First-principles data

Within DFT (r2SCAN), Sr3Pd6As4P2 (Immm) is found to have an average QTAIM charge of Sr of 1.42 e, an average QTAIM charge of Pd of -0.29 e, an average QTAIM charge of As of -0.47 e and an average QTAIM charge of P of -0.33 e. TbIrGe (Pnma) was studied in DFT (r2SCAN), where its average QTAIM charge of Tb equals 1.59 e, its average QTAIM charge of Ir equals -1.38 e and its average QTAIM charge of Ge equals -0.21 e. Within DFT (r2SCAN), KPdZrF₇ (Pnna) is found to have an average QTAIM charge of K of 0.92 e, an average QTAIM charge of Pd of 1.36 e, an average QTAIM charge of Zr of 2.88 e and an average QTAIM charge of F of -0.74 e. Ti₄GaSiC₂ (P6̄m2) was studied in DFT (r2SCAN), where its average QTAIM charge of Ti equals 1.53 e, its average QTAIM charge of Ga equals -0.96 e, its average QTAIM charge of Si equals -1.07 e and its average QTAIM charge of C equals -2.03 e. Within DFT (r2SCAN), Fe3RhAs8 (P2/m) is found to have an average QTAIM charge of Fe of 0.35 e, an average QTAIM charge of Rh of -0.10 e and an average QTAIM charge of As of -0.12 e. Y4Pd3Al16 (P4/mmm) was studied in DFT (r2SCAN), where its average QTAIM charge of Y equals 1.39 e, its average QTAIM charge of Pd equals -3.38 e and its average QTAIM charge of Al equals 0.29 e. Nb6Mn5Ru (Immm) was studied in DFT (r2SCAN), where its average QTAIM charge of Nb equals 0.82 e, its average QTAIM charge of Mn equals -0.68 e and its average QTAIM charge of Ru equals -1.49 e. Within r2SCAN+U, SnV₃O₈ (Cm) is found to have an average QTAIM charge of Sn of 2.65 e, an average QTAIM charge of V of 2.20 e and an average QTAIM charge of O of -1.16 e. BaTi₂O₅ (C2/m) was studied in DFT (r2SCAN), where its average QTAIM charge of Ba equals 1.63 e, its average QTAIM charge of Ti equals 2.30 e and its average QTAIM charge of O equals -1.24 e. Within DFT (r2SCAN), Ca2CoC4 (Ibam) is found to have an average QTAIM charge of Ca of 1.49 e, an average QTAIM charge of Co of 0.48 e and an average QTAIM charge of C of -0.87 e. Be₃N₂ (Ia3̄) was studied in DFT (r2SCAN), where its average QTAIM charge of Be equals 1.72 e and its average QTAIM charge of N equals -2.59 e. K₄FeSe₄ (P4₂/nmc) was studied in r2SCAN+rVV10, where its average QTAIM charge of K equals 0.80 e, its average QTAIM charge of Fe equals 0.96 e and its average QTAIM charge of Se equals -1.04 e.